Calculated properties

We ran PBEsol on grain-boundary O in fcc Cu (Σ27 symmetric tilt, (115) plane, [1-10] axis) (1.00 nm² per solute atom) (remark: the same calculation in r2SCAN missed its lab check) and found that its segregation energy from an interstitial site in bulk Cu (negative if bound) (most stable site) is -0.81 eV.